{"compound": "YSc2Pt9", "space_group": "P4/mmm, no. 123", "method": "r2SCAN", "Y 4d partial density of states at the Fermi level per eV per Y atom": 0.26, "Sc 3d partial density of states at the Fermi level per eV per Sc atom": 0.26, "Pt 5d partial density of states at the Fermi level per eV per Pt atom": 0.77}
{"compound": "Sc6PtZn5", "space_group": "Cmmm, no. 65", "method": "r2SCAN", "reflectance at a wavelength of 450 nm [%]": 43, "reflectance at a wavelength of 550 nm [%]": 47, "reflectance at a wavelength of 633 nm [%]": 49, "reflectance at a wavelength of 650 nm [%]": 50}
{"compound": "Sr2Y2Cu2O7", "space_group": "Ima2", "method": "r²SCAN+U", "strontium electric field gradient (Vzz) [×10²¹ V/m²]": 1.51, "asymmetry parameter of the electric field gradient at Sr": 0.86, "magnitude of the Sr quadrupole coupling constant [MHz]": 11.2, "Sr NQR frequency ν_NQR (highest line) [MHz]": 1.74, "copper electric field gradient (Vzz) [×10²¹ V/m²]": -10.3, "asymmetry parameter of the electric field gradient at Cu": 0.01}
{"compound": "Y2OI3", "space_group": "C2/m, no. 12", "method": "r²SCAN+rVV10", "B/G ratio": 1.70, "longitudinal sound velocity [km s⁻¹]": 2.61, "shear wave velocity [km s⁻¹]": 1.50, "Debye sound velocity vD [km s⁻¹]": 1.67, "Debye temperature TD [K]": 156, "minimum lattice thermal conductivity [W m-1 K-1]": 0.31}
{"compound": "TmPt2Si", "space_group": "Pnma, no. 62", "method": "r2SCAN", "avg. Bader vol. (Tm) [Å^3]": 13.8, "avg. Bader vol. (Pt) [Å^3]": 21.4, "avg. Bader vol. (Si) [Å^3]": 11.3}
{"compound": "copper germanate (CuGeO3)", "space_group": "Pbam, no. 55", "method": "r²SCAN+U", "number of electrons in occupied 2p states per O atom": 5.1, "occupied O 2p band centre relative to the VBM [eV]": -3.16}
{"compound": "La4Rh3Pd", "space_group": "Pmm2", "method": "r2SCAN", "bare Drude plasma energy [eV]": 3.70, "lowest of the three principal unscreened plasma energies [eV]": 3.51, "first (lowest) plasmon energy [eV]": 10.70, "solar absorptance of an opaque sample [%]": 43, "visible transmittance T_vis at a film thickness of 10 nm [%]": 19, "width of the hyperbolic region [eV]": 0.00}
{"compound": "C12H8FeMoN2O4", "space_group": "P21/m, no. 11", "method": "r²SCAN+rVV10", "mean atomic spin moment of iron including its induced spin density [μB]": 4}
{"compound": "LaMg3In4", "space_group": "P4/mmm, no. 123", "method": "r2SCAN", "enthalpy of formation [eV per atom]": -0.3}
{"compound": "AgZn8", "space_group": "C2/m, no. 12", "method": "r2SCAN", "C44 [GPa]": 44.5, "C55 [GPa]": 48.5, "C66 [GPa]": 35.5, "C15 [GPa]": 5.5, "C25 [GPa]": -6.6, "C35 [GPa]": -0.1}
{"compound": "Au2(SeO3)2(SeO4)", "space_group": "Cmc21, no. 36", "method": "r²SCAN+rVV10", "modulus of elasticity in shear [GPa]": 20.7, "modulus of elasticity in tension [GPa]": 53.5, "Poisson's ratio": 0.29, "density [g/cm^3]": 6.03, "bulk modulus B [GPa]": 35.7, "universal anisotropy factor AU": 7.0}
{"compound": "Ca2FePdN", "space_group": "P4/mmm, no. 123", "method": "r2SCAN", "calcium electric field gradient (Vzz) [×10²¹ V/m²]": -5.03, "asymmetry parameter of the electric field gradient at Ca": 0.05, "magnitude of the Ca quadrupole coupling constant [MHz]": 4.96, "Ca NQR frequency ν_NQR (highest line) [MHz]": 1.06, "iron electric field gradient (Vzz) [×10²¹ V/m²]": -12.4, "asymmetry parameter of the electric field gradient at Fe": 0.00}
{"compound": "Mn4ZnSiC2", "space_group": "P-6m2, no. 187", "method": "r2SCAN", "ε′(633 nm)": 7.1, "imaginary part of the dielectric function at 633 nm": 26}
{"compound": "MoCr8", "space_group": "I4/mmm, no. 139", "method": "r2SCAN", "bulk modulus B [GPa]": 117}
{"compound": "MgMn2S4", "space_group": "Imma, no. 74", "method": "r2SCAN", "hull distance [meV atom⁻¹]": 42, "cohesive energy (E_coh) [eV per atom]": 3.95, "density [g/cm^3]": 3.30}
{"compound": "UPu6O12", "space_group": "R-3, no. 148", "method": "r²SCAN+U", "enthalpy of formation [eV per atom]": -3.6}